Ru5Sc2B4 (Pbam), 99Ru Mössbauer spectrum | r2SCAN meta-GGA | mean isomer shift δ with respect to metallic ruthenium: -0.26 mm/s
Pt3Ru3Ta2 (Pmmm), 99Ru Mössbauer spectrum | r2SCAN meta-GGA | mean isomer shift δ with respect to metallic ruthenium: -0.17 mm/s